Compound	Space group	System	Functional	Result	measured
WVO4	Cmmm, no. 65	-	r2SCAN meta-GGA	magnetic moment 0.4 Bohr magnetons per atom	-
SrTiO3	R3m	on the lattice of BaTiO3	HSE06 hybrid DFT	theoretical VBM–CBM gap 3.8 eV	unstrained SrTiO3 (Pm-3m): band gap = 3.2 eV (298 K)
HgTlTe	Pnma, no. 62	-	GGA-PBEsol	average volume per atom 29 Å^3/atom	-
Na3AlCSe	Ima2	-	GGA-PBEsol	lattice constant a 5.732 Å; unit cell dimension b 12.68 Å; c-axis length 6.586 Å; ρ 2.594 g/cc; mean distance to the closest neighbouring atom 2.429 Å	-
Pb4C3Ge	P3m1, no. 156	-	DFT-LDA	density of electronic states g(E) within roughly 0.2 eV on either side of the Fermi level 0.324 states/eV per atom	-
HfPtSe4	P2/m	-2.4% biaxial strain in the (100) plane	SevenNet-0+D3(BJ) (machine-learned potential)	average volume per atom 21 Å^3/atom	-
Heusler MnPd2Ge	-	-1.5% biaxial strain in the (001) plane	WC	density of electronic states g(E) within roughly 0.2 eV on either side of the Fermi level 0.510 states/eV per atom; average Fermi velocity 5.422 10⁵ m/s; spin polarization around the Fermi energy -11.00 %; maximum site-projected spin moment 3.775 μB	-
BaNCTeCl	P21/m, no. 11	+1.2% biaxial strain in the (100) plane	HSE06@PBE	theoretical VBM–CBM gap 3.6 eV	-